Simulation summary

We ran DFT-HSE06 on an N dangling bond (backed by two Si) near the interface of SiO2 on Si3N4 (0.4 Å into the amorphous Si3N4 from interface 1) (remark: one site in one model; the glass itself may hold the carrier; this method missed its lab check) and found that its (0/-1) charge transition level above the VBM of amorphous Si3N4 is 0.77 eV.